1. triclinic VS [P1]: r²SCAN shear modulus 49 GPa, modulus of elasticity 123 GPa
2. triclinic Zr<sub>15</sub>Hf<sub>4</sub>ScLiO<sub>39</sub> [P1]: r²SCAN shear modulus 93 GPa, modulus of elasticity 240 GPa
3. orthorhombic Ti<sub>8</sub>C<sub>2</sub>N<sub>5</sub> [Immm]: GGA-PBEsol shear modulus 176 GPa, modulus of elasticity 431 GPa
4. Tl3HgRu4O14 [R-3m]: r²SCAN shear modulus 82 GPa, modulus of elasticity 211 GPa
5. hexagonal In<sub>4</sub>AsP<sub>3</sub> [P6<sub>3</sub>mc]: r2SCAN+rVV10 shear modulus 32 GPa, modulus of elasticity 83 GPa
6. Sc6N5 [C2/m]: r²SCAN shear modulus 137 GPa, modulus of elasticity 325 GPa
7. cubic antiperovskite Sr<sub>3</sub>SiO: r2SCAN+rVV10 shear modulus 43 GPa, modulus of elasticity 103 GPa
8. monoclinic LiVO<sub>4</sub>H<sub>2</sub> [P2<sub>1</sub>]: r2SCAN+D4 shear modulus 13 GPa, modulus of elasticity 34 GPa
9. rhombohedral AlRu<sub>7</sub>Ti<sub>6</sub> [R-3]: r²SCAN shear modulus 118 GPa, modulus of elasticity 303 GPa
10. monoclinic Ga<sub>3</sub>ZnHgAs<sub>3</sub>Se<sub>2</sub> [Cm]: r²SCAN shear modulus 34 GPa, modulus of elasticity 87 GPa
11. trigonal Mo<sub>2</sub>V<sub>5</sub>Pd<sub>2</sub>N<sub>6</sub> [P3m1]: r2SCAN+rVV10 shear modulus 165 GPa, modulus of elasticity 420 GPa
12. monoclinic Ga<sub>15</sub>V<sub>47</sub>TiBC<sub>16</sub> [Pm]: r²SCAN shear modulus 96 GPa, modulus of elasticity 247 GPa
13. hexagonal SnHfRh<sub>2</sub> [P6<sub>3</sub>/mmc]: r²SCAN shear modulus 53 GPa, modulus of elasticity 145 GPa
14. orthorhombic Sc<sub>3</sub>BaO<sub>5</sub> [Cmcm]: r²SCAN shear modulus 80 GPa, modulus of elasticity 204 GPa
15. tetragonal TlBaCaY(C<sub>2</sub>O<sub>4</sub>)<sub>4</sub>·8H<sub>2</sub>O [I-4]: r2SCAN+rVV10 shear modulus 8 GPa, modulus of elasticity 22 GPa
16. monoclinic Zn<sub>3</sub>BiBa<sub>5</sub>KGe<sub>5</sub>O<sub>21</sub> [P2<sub>1</sub>]: r²SCAN shear modulus 31 GPa, modulus of elasticity 81 GPa
17. tetragonal HfSiTe [I4/mmm]: r2SCAN+D4 shear modulus 38 GPa, modulus of elasticity 90 GPa
18. monoclinic Sn<sub>2</sub>TiCd<sub>2</sub>O<sub>8</sub> [C2/m]: r²SCAN shear modulus 33 GPa, modulus of elasticity 90 GPa
19. Tb2O3 [C2/m]: r²SCAN shear modulus 68 GPa, modulus of elasticity 179 GPa
20. orthorhombic CrGaSiO<sub>5</sub> [Pnnm]: r²SCAN shear modulus 75 GPa, modulus of elasticity 195 GPa
21. monoclinic FeMo<sub>20</sub>Si<sub>42</sub> [P2]: r²SCAN shear modulus 167 GPa, modulus of elasticity 400 GPa
22. cubic ZnMg<sub>26</sub>S<sub>27</sub> [F-43m]: r²SCAN shear modulus 22 GPa, modulus of elasticity 58 GPa
23. triclinic AuGe<sub>16</sub>F<sub>31</sub> [P1]: r2SCAN+D4 shear modulus 8 GPa, modulus of elasticity 21 GPa
24. ScHf6N8 [Fm-3m]: r2SCAN+rVV10 shear modulus 189 GPa, modulus of elasticity 457 GPa